Formula	Symmetry	Case	Functional	Remark	Result
Nb3Ru	Pm-3n	neutral ruthenium vacancy (VRu), 32 atoms per supercell	v2-sregTM	-	electronic DOS in a window of about ±0.4 eV centered on the Fermi energy 0.869 states/eV per atom
Pd3AuBi2Sb6	R-3	neutral gold-on-bismuth antisite defect (AuBi), supercell size: 48 atoms, reference: pure elements	HSE06	doubtful: it includes the strain energy of another functional's geometry	formation enthalpy 0.78 eV
Ti2MnPd9	P4/mmm	Re substituting for Mn, 1 in 4	PBEsol	-	substitutional energy 1.28 eV
ScInMnSe3	Cmcm	-	PBEsol	not the ground state	electronic DOS in a window of about ±0.4 eV centered on the Fermi energy 0.309 states/eV per atom; spin polarisation near the Fermi level -29.84 %; polycrystalline shear modulus in the Voigt-Reuss-Hill approximation 21.40 GPa; E_VRH 52.12 GPa; highest spin moment of any atom 3.830 μ_B; isotropic Poisson ratio (VRH) 0.218
Ge3C	Imm2	-	PBEsol	-	electronic DOS in a window of about ±0.2 eV centered on the Fermi energy 0.288 states/eV per atom
Hf5Ga2C3	P-1	neutral hafnium vacancy (VHf) (site 3 of 3), supercell size: 30 atoms, reference: pure elements	r2SCAN	doubtful: it includes the strain energy of another functional's geometry	formation enthalpy 5.51 eV
Sr2TeBr2	P-3m1	(11-20) surface, 9.5 Å thick film	WC	doubtful: it includes the strain energy of another functional's geometry	surface formation energy 0.43 J m⁻²
LaO2	Amm2	(010) surface, 5.6 Å film	LDA	doubtful: it includes the strain energy of another functional's geometry	surface formation energy 1.31 J m⁻²
L12 Mn3Sb	Pm-3m	(111) surface, 8.7 Å thick film	r2SCAN	-	electronic DOS in a window of about ±0.2 eV centered on the Fermi energy 0.744 states/eV per atom; spin polarisation near the Fermi level -40.87 %; highest spin moment of any atom 3.911 μ_B
Ca2Y2Au3	R-3m	neutral calcium vacancy (VCa), 28 atoms per supercell	PBEsol	-	electronic DOS in a window of about ±0.4 eV centered on the Fermi energy 0.764 states/eV per atom
epsilon-FeSi	P213	Bi substituting for Si, 1 in 16	r2SCAN	doubtful: it includes the strain energy of another functional's geometry	substitutional energy 4.69 eV
Cu2Ni3Sn2	Cm	(010) surface, 3.9 Å thick film	LDA	-	workfunction 4.51 eV
PdNi5PtGe4	P3m1	indium dopant on a germanium site (InGe) (8-fold site), on 1 of 12 sublattice sites	rev-vdW-DF2	-	electronic DOS in a window of about ±0.4 eV centered on the Fermi energy 0.541 states/eV per atom
Ta6Mo	R-3m	niobium dopant on a tantalum site (NbTa) (next to 3 Mo and 11 Ta), on 1 of 24 sublattice sites	rev-vdW-DF2	-	electronic DOS in a window of about ±0.4 eV centered on the Fermi energy 1.185 states/eV per atom
Ag4TeO5	I4/m	-	SevenNet-0 (machine-learned potential)	-	elastic modulus C44 22.39 GPa; isotropic Poisson ratio (VRH) 0.337; aggregate compressional wave velocity VP 3.576 km s⁻¹; aggregate shear-wave velocity VS 1.773 km s⁻¹; θD from elastic constants 242.3 K
Y3Sc7	C2/m	(010) surface, 4.7 Å film	PET-MAD-S 1.6 (machine-learned potential)	-	surface formation energy 1.06 J m⁻²
Mo2S2SeTe	Pm	ultrathin sheet, 4-layer slab	r2SCAN	doubtful: the gap is so narrow that the bands may be crossed or inverted	calculated minimum direct energy gap 0.156 eV
La4Sc4Ge4CN	Cmmm	-	PBEsol	-	electronic DOS in a window of about ±0.4 eV centered on the Fermi energy 0.497 states/eV per atom; energy of mixing ΔE_mix (reference states: La2Sc2Ge2N and La2Sc2Ge2C, both in space group I4/mmm) -3.516 meV/atom
Ti2RuPt5	Pbam	neutral Pt vacancy (site 3 of 3), 32-atom cell, from the pure elements	BEEF-vdW	doubtful: it includes the strain energy of another functional's geometry	formation enthalpy 2.04 eV
Li17CoO18	C2	intermediate pair	PBEsol	-	net μ_spin per cell 4 μ_B; highest spin moment of any atom 1.288 μ_B
BaCuSbSe3	P2_1/m	(010) surface, 8.2 Å thick film	HISS	-	calculated band gap 2.06 eV
Nb6Mo5Cu	Immm	(001) surface, 13.5 Å thick film	BEEF-vdW	doubtful: it includes the strain energy of another functional's geometry	surface formation energy 2.74 J m⁻²
Ba2Ir2SO3	Pm	-	vdW-DF-cx	-	electronic DOS in a window of about ±0.4 eV centered on the Fermi energy 0.363 states/eV per atom
La3CSb	P6_3/mmc	(10-10) surface, 6.0 Å thick film	r2SCAN	-	workfunction 2.86 eV